Computed values

HSE predicts that rhombohedral La2NiZnO6 (space group R-3) (+3% [0001] uniaxial strain) has a calculated direct band gap of 2.562 eV. PBE+D3(BJ) predicts that trigonal Bi5SbTe6 (space group P3m1) (biaxially strained by -0.75% in the (0001) plane) has an average volume per atom of 33 Å³ per atom. GGA-PBE gives a sheet of Bi6SSe2Te6 an average nearest-neighbor distance of 3.006 Å, a thickness between the outermost atoms of 7.443 Å, an a-axis length of 7.500 Å and a mean bond length between the Bi site and its 6 nearest neighbours of 3.117 Å. CHGNet 0.3.0 (machine-learned potential) gives cubic trisilicon tetranitride (under biaxial strain of +1% in the (001) plane, other dimensions fixed) a strain-induced change in total energy of 2.056 meV/atom and a mean biaxial stress (tension positive) of 3.910 GPa. GGA-PBE predicts that tetragonal La2CuAl (space group P4/mmm) (-1.5% [001] uniaxial strain) has an average transverse strain of 0.568 %. GGA-PBE gives hexagonal bismuth antimonide (space group P63/mmc) a heat of formation of 0.1 eV/atom. r²SCAN gives rhombohedral ZnCdGaAl3O8 (space group R3m) an average volume per atom of 10 Å³ per atom. PBE0@PBE predicts that monoclinic Sn2Pb2SSe3 (space group Pm) (external pressure of 2 GPa) has a calculated band gap of 1.5 eV. GGA-PBE predicts that W4Se7S (space group Cm) (-3% biaxial strain in the (001) plane, other dimensions held) (remark: doubtful) has an average electron effective mass of 0.40 m₀. PBE0@PBE predicts that rhombohedral KTaS3 (space group R3c) has a calculated direct band gap of 2.163 eV. r²SCAN gives monoclinic Ge2Si5C5 (space group Cm) (external pressure of 8 GPa) (remark: doubtful: the cells may differ in a second way, such as a distortion that only some of them made, so their differences needn't come from the stated change) a relative volume variation of -10.85 %. GGA-PBEsol gives A-site-ordered perovskite calcium copper ruthenate a mean density of states in a window of roughly ±0.4 eV centred on EF of 0.795 states/eV per atom and a highest spin magnetic moment among all atomic sites of 0.000 Bohr magnetons. GGA-PBE gives Be12Ti (space group I4/mmm) (+2.25% biaxial strain in the (100) plane) a mean density of states in a window of roughly ±0.4 eV centred on EF of 0.229 states/eV per atom and a mean biaxial stress (tension positive) of 7.179 GPa. GGA-PBE predicts that rhombohedral silver gallium disulfide (space group R3m) has a heat of formation of -0.3 eV/atom. As measured, AgGaS2 (I-42d) has a formation enthalpy of -0.7846 eV/atom (298 K, EMF). GGA-PBE gives orthorhombic Ca2Ni3Ge2 (space group Pmma) a net magnetization of 0.0 Bohr magnetons per atom. GGA-PBEsol predicts that half-Heusler HfPtGe (space group F-43m) (remark: without LO-TO splitting) has a maximum zone-center phonon frequency (no LO-TO splitting) of 184 cm⁻¹. LDA gives trigonal In2HfTaSi2 (space group P-3m1) (same cell size and shape as In2HfZrSi2) a calculated band gap of 0.0 eV. GGA-PBEsol gives a sheet of CPH6F a hole effective mass (harmonic mean over directions) of 3.075 m₀. GGA-PBEsol gives trigonal indium orthophosphate (space group P3121) an average electron effective mass of 0.49 m₀. GGA-PBEsol gives a sheet of CdMnCl4 (biaxial in-plane strain ε = +1.2%) a highest spin magnetic moment among all atomic sites of 4.331 Bohr magnetons, a strain-induced change in total energy of 0.915 meV/atom and an average in-plane stress (tensile positive) of 0.509 N/m. PBE0@PBE gives orthorhombic Sr2Ca2As2O (space group Cmm2) (biaxially strained by +2% in the (100) plane) a calculated band gap of 2.7 eV. GGA-PBEsol gives Ni4N (space group Pm-3m) an average volume per atom of 10 Å³ per atom. GGA-PBE predicts that Cu2FeSn (space group Amm2) (at 6 GPa) has a maximum distance from Cu to its first-shell neighbors of 2.894 Å and a relative volume variation of -4.749 %. GGA-PBE predicts that cubic zirconium nitride fluoride (space group F-43m) (+0.5% [001] uniaxial strain) has an average ε∞ of 6.747.